First-principles data

Task: estimate the r²SCAN result for hexagonal TaNbN₂ (P6̄m2) (P6̄m2-ordered, unlike-pair fraction 25%).
Answer: density of states within about 0.4 eV of the Fermi level 0.069 states/eV per atom

Task: estimate the PBE result for orthorhombic Sn₂SeTe₃ (Imm2) (same cell size and shape as Mo₂SeTe₃).
Answer: density of states within about 0.4 eV of the Fermi level 0.604 states/eV per atom

Task: estimate the PBE result for orthorhombic Si₇C₄Ge₃ (Imm2) (biaxial ε∥ = -3%, (001) plane).
Answer: density of states within about 0.4 eV of the Fermi level 0.154 states/eV per atom

Task: estimate the PBEsol result for trigonal HfZrSi₄N₆ (P3m1).
Answer: density of states within about 0.4 eV of the Fermi level 0.099 states/eV per atom

Task: estimate the LDA (VWN) result for orthorhombic MnFePtNi₅ (Immm).
Answer: density of states within about 0.4 eV of the Fermi level 0.936 states/eV per atom, spin polarisation near the Fermi level -13.07 % and largest spin moment on one atom 3.116 μB

Q: What does LDA give for tetragonal TiTaNbCo₉ (P4mm)?
A: The density of states within about 0.4 eV of the Fermi level is 1.224 states/eV per atom.

Task: estimate the LDA result for ScB7N8 (Pmm2).
Answer: density of states within about 0.4 eV of the Fermi level 0.092 states/eV per atom

Q: What does vdW-DF-C09 give for trigonal W₃Mo₅N₈ (P3̄m1) (at 3 GPa)?
A: The density of states within about 0.4 eV of the Fermi level is 0.376 states/eV per atom.

Q: What does PBEsol give for tetragonal MnFe₂Ni₉ (P4/mmm) (+2.25% biaxial strain in (001), no Poisson relaxation)?
A: The density of states within about 0.4 eV of the Fermi level is 0.856 states/eV per atom, the spin polarisation near the Fermi level is -38.77 %, the largest spin moment on one atom is 3.330 μB, the energy relative to the unstrained cell is 14.79 meV/atom and the mean in-plane stress, positive in tension is 9.335 GPa.

Q: What does optB88-vdW give for orthorhombic Mo₃VSe₈ (Pmm2)?
A: The density of states within about 0.4 eV of the Fermi level is 0.303 states/eV per atom.

Q: What does PBEsol give for orthorhombic RuAl₂ (Pmmn)?
A: The density of states within about 0.4 eV of the Fermi level is 0.407 states/eV per atom.

Task: estimate the PBEsol result for rhombohedral Ga₅AlAs₃Sb₃ (R3).
Answer: density of states within about 0.4 eV of the Fermi level 0.050 states/eV per atom

Q: What does r²SCAN give for hexagonal ZrWO₂ (P6̄)?
A: The density of states within about 0.4 eV of the Fermi level is 0.514 states/eV per atom.

Task: estimate the LDA result for rock-salt VO (Fm3̄m) (biaxial ε∥ = +3%, (110) plane).
Answer: density of states within about 0.4 eV of the Fermi level 0.822 states/eV per atom and largest spin moment on one atom 1.387 μB

Q: What does LDA give for alpha-AgF2 (Pbca) (-3% uniaxial strain along [100])?
A: The density of states within about 0.4 eV of the Fermi level is 0.588 states/eV per atom.

Q: What does PBEsol give for trigonal Pt₂Co₃AgAl₆ (P3̄m1)?
A: The density of states within about 0.4 eV of the Fermi level is 0.511 states/eV per atom, the spin polarisation near the Fermi level is -4.84 % and the largest spin moment on one atom is 0.896 μB.